Computed values

crystal, symmetry, functional, tuned fraction of short-range exact exchange [%], spread Ω of the Wannier function used in the optimal tuning [Å²]
Sr2La8SnSi5O26, P1, an optimally tuned hybrid (PBE-based), 24.7, 1.24
Bi4MgTe7, P-3m1, an optimally tuned hybrid (PBE-based), 21.1, 6.25
Zn16Si8O31S, P1, an optimally tuned hybrid (PBE-based), 35.9, 1.78
GeNb2O6, C2/c, an optimally tuned hybrid (PBE-based), 25.0, 3.07
GaSiTe, R-3m, an optimally tuned hybrid (PBE-based), 32.1, 2.10
chalcopyrite copper aluminium disulphide, -, an optimally tuned hybrid (PBE-based), 25.9, 3.08
CsBC2F8, P21/m, an optimally tuned hybrid (PBE-based), 53.3, 3.51
MgGeP2, I-42d, an optimally tuned hybrid (PBE-based), 23.1, 2.97
KAg2PS4, I-42m, an optimally tuned hybrid (PBE-based), 30.4, 3.04
chalcopyrite AgInS2, I-42d, an optimally tuned hybrid (PBE-based), 27.0, 2.21
chalcopyrite silver aluminum disulfide, -, an optimally tuned hybrid (PBE-based), 32.2, 2.08
CsAg3Se2, C2/m, an optimally tuned hybrid (PBE-based), 27.0, 2.97
Ba2ZnSi2O7, C2/c, an optimally tuned hybrid (PBE-based), 32.5, 1.19
B4 magnesium selenide, -, an optimally tuned hybrid (PBE-based), 43.5, 2.18
Sr14Sn3As12, R3, an optimally tuned hybrid (PBE-based), 28.3, 3.59
cubic barium metastannate, Pm-3m, an optimally tuned hybrid (PBE-based), 24.9, 1.00
Cs2TeSe2, Cmc21, an optimally tuned hybrid (PBE-based), 34.0, 5.55
Ba2YGaTe5, Cmc21, an optimally tuned hybrid (PBE-based), 41.4, 3.54
gallium sesquitelluride (Ga2Te3), Cc, an optimally tuned hybrid (PBE-based), 31.0, 3.35
MgHgSn2P4, I-4, an optimally tuned hybrid (PBE-based), 20.8, 3.12
ordered ZnSe0.8S0.2, R3m, an optimally tuned hybrid (PBE-based), 36.5, 3.11
Cs3AcF6, P21/c, an optimally tuned hybrid (PBE-based), 43.0, 1.21
BaMgBiF, P4/nmm, an optimally tuned hybrid (PBE-based), 29.7, 4.65
CdZn2S3, Cc, an optimally tuned hybrid (PBE-based), 31.0, 2.81
arsenic monoselenide (As4Se4), P21/c, an optimally tuned hybrid (PBE-based), 29.2, 2.48
AlGeSe3, P-31m, an optimally tuned hybrid (PBE-based), 32.6, 2.55
K2Zn2O3, P21/c, an optimally tuned hybrid (PBE-based), 27.6, 1.13
Ag2HgGeSe2S2, C2, an optimally tuned hybrid (PBE-based), 28.4, 2.41
alpha-PbO2-type SnO2, Pbcn, an optimally tuned hybrid (PBE-based), 25.0, 0.89
Ta9VO25, I-4, an optimally tuned hybrid (PBE-based), 24.7, 1.18
CsAgHfSe3, P21/m, an optimally tuned hybrid (PBE-based), 28.3, 2.82
NaInS2, R-3m, an optimally tuned hybrid (PBE-based), 25.4, 2.47